CuAgZnGa (space group #99) was studied in r2SCAN meta-GGA, where its volume equals 15 Å³/atom.

Sr₂Ca₂SbAsO (space group #107) was studied in r2SCAN+rVV10, where its electron density of states mass equals 0.31 m_e, its effective density of conduction states at 300 K equals 4.4e+18 per cm³, its distance to the next conduction band equals 0.93 eV, its hole mass equals 0.43 m_e, its hole density of states mass equals 1.5 m_e and its effective density of valence states at 300 K equals 4.8e+19 per cm³.

Rb₃PbGe₂Cl₉ (space group #164) was studied in r2SCAN+rVV10, where its mean Bader charge (Rb) equals 0.90 e, its mean Bader charge (Pb) equals 1.29 e, its mean Bader charge (Ge) equals 1.19 e and its mean Bader charge (Cl) equals -0.71 e.

Within r2SCAN+rVV10, C₁₈H₁₀Cl₂N₂O₄ (space group #14) is found to have a quadrupole coupling size (Cl) of 72.9 MHz and a highest NQR line (Cl) of 36.6 MHz.

BaPt₂Zn (space group #166) was studied in r2SCAN meta-GGA, where its unscreened plasma energy of free electrons equals 5.19 eV, its least unscreened plasma energy over polarisations equals 2.48 eV, its lowest plasmon equals 6.22 eV, its plasmonic quality −ε1/ε2 at 633 nm equals 0.07, its sunlight absorbed by an opaque piece equals 47 % and its daylight through a 10 nm film equals 41 %.

Within r2SCAN meta-GGA, BaCa3Al8 (space group R3m) is found to have a field gradient Vzz (Ba) of -1.56 ×10²¹ V/m², a field gradient's asymmetry (Ba) of 0.00, a quadrupole coupling size (Ba) of 8.93 MHz and a highest NQR line (Ba) of 4.46 MHz.

PdGa₂Sn (space group #11) was studied in r2SCAN meta-GGA, where its field gradient Vzz (Pd) equals -2.95 ×10²¹ V/m², its field gradient's asymmetry (Pd) equals 0.28, its quadrupole coupling size (Pd) equals 47.0 MHz, its highest NQR line (Pd) equals 13.9 MHz, its field gradient Vzz (Ga) equals 4.76 ×10²¹ V/m² and its field gradient's asymmetry (Ga) equals 0.73.

TiPt₃Cu₂ (space group #65) was studied in r2SCAN meta-GGA, where its field gradient Vzz (Ti) equals 1.83 ×10²¹ V/m², its field gradient's asymmetry (Ti) equals 0.90, its quadrupole coupling size (Ti) equals 10.9 MHz, its highest NQR line (Ti) equals 2.14 MHz, its field gradient Vzz (Cu) equals -1.67 ×10²¹ V/m² and its field gradient's asymmetry (Cu) equals 0.21.